First-principles data

compound & symmetry & system & method & Ir Mössbauer shift δ (w.r.t. Ir metal) [mm/s] \\
\hline
Rb4IrO6 & R-3c & 193Ir Mössbauer spectrum & r2SCAN & 2.25 \\
K$_{4}$IrO$_{4}$ & C2/m, #12 & 193Ir Mössbauer spectrum & r2SCAN & 1.90 \\
ScIrSi$_{3}$ & I4mm, #107 & 193Ir Mössbauer spectrum & r2SCAN & 0.96 \\
TiIrPdGa & I-4m2, #119 & 193Ir Mössbauer spectrum & r2SCAN & 0.16 \\
Ru$_{4}$IrGa$_{5}$ & P4/mmm, #123 & 193Ir Mössbauer spectrum & r2SCAN & -1.16 \\
Sr5Ir3O12 & P-62m & 193Ir Mössbauer spectrum & r2SCAN & -0.19 \\
SrRu$_{2}$IrGa$_{4}$ & R-3m, #166 & 193Ir Mössbauer spectrum & r2SCAN & -1.09 \\
LiMgIrCl$_{6}$ & P-31c, #163 & 193Ir Mössbauer spectrum & r2SCAN & -2.07 \\
FeTiIrO$_{6}$ & P-31c, #163 & 193Ir Mössbauer spectrum & r2SCAN & -0.23 \\
SrIr3Si2 & P6/mmm & 193Ir Mössbauer spectrum & r2SCAN & -0.17 \\
RhIr3 & Pm-3m & 193Ir Mössbauer spectrum & r2SCAN & 0.24 \\
Mg$_{2}$IrGe$_{2}$ & C2/m, #12 & 193Ir Mössbauer spectrum & r2SCAN & 0.51 \\
Rh$_{14}$IrPt & Amm2, #38 & 193Ir Mössbauer spectrum & r2SCAN & 0.53 \\
Y2IrPd & P4/mmm & 193Ir Mössbauer spectrum & r2SCAN & 1.68 \\
LaIrAl4Si2 & P4/mmm & 193Ir Mössbauer spectrum & r2SCAN & 0.98 \\
Hf$_{2}$RhIr & Pmmn, #59 & 193Ir Mössbauer spectrum & r2SCAN & 1.71 \\